Within LAK on r²SCAN geometries, a Zn atom (with a share of the trapped electrons; neighbours O at 1.97, 2.17 and 2.19 Å; nearest metal Zn at 2.43 Å; 3.58 Å from the defect) at interstitial H (charge -1; as a hydroxyl; nearest metals Zn at 2.6 Å, In at 2.8 Å, Ga at 2.9 Å, Ga at 2.9 Å and In at 3.1 Å) in low-density a-InGaZnO4 (ρ = 5.53 g/cm³) (remark: such values missed their lab check; a learned potential made the glass; it may ionize in a larger cell; metals trap two of the electrons, and in HSE06 such forms are almost never as stable as charge +1) is found to have a C_Q (e²qQ/h) of ⁶⁷Zn of -28.0 MHz and a quadrupolar asymmetry of 0.22.